Computed values

1. indium gallium selenide (InGaSe2) (No. 164), (0001) in-plane biaxial strain of -1.2%: PET-OMAD-S+D3(BJ) (machine-learned potential) atomic volume 24.7 Å³ per atom
2. niobium tungsten germanide (Nb2WGe6) (No. 21): PET-MAD-S 1.6 (machine-learned potential) min. optical phonon freq. at Γ (imag. as negative) 112.0 cm-1
3. tantalum tungsten carbide (TaWC2) (No. 156), [1-100] axis strained uniaxially by -1.2%: DFT (PBE) atomic volume 13.5 Å³ per atom
4. Mg2ZrGeO6 (No. 146): r²SCAN0 calculated band gap Eg 7.20 eV